DFT results

SnGe5 (P21/m), (010) surface, 6.2 Å film, hydrogen-capped | vdW-DF-cx (remark: doubtful: it includes the strain energy of another functional's geometry) | surface energy relative to the bulk and H2 molecules: 0.374 J/m²
MgO2 (Pa-3), (110) surface, 6.8 Å film | HISS | electron affinity: 1.81 eV
tetragonal CaNi2Ga2 (I4/mmm), neutral nickel monovacancy (VNi), 25-atom supercell, referenced to the pure elements | PBEsol | defect formation energy: 0.88 eV
Cd4Zn4S3Se5 (P3m1) | PET-MAD-S 1.6 (machine-learned potential) | bulk modulus: 58 GPa